Ru(10-10) without adsorbates, recoil ejection of Ru from the surface, surface-normal outward recoil of the topmost Ru (8 Ru-Ru bonds to the surface), lateral cell 0.92 nm², 0 K / r2SCAN meta-GGA / mean Ru-Ru anchoring bond length, pre-kick 2.63 Å / QTAIM charge of the kicked Ru atom prior to the kick -0.05 e / pre-recoil average Bader net charge of the ruthenium atoms bonded to it -0.01 e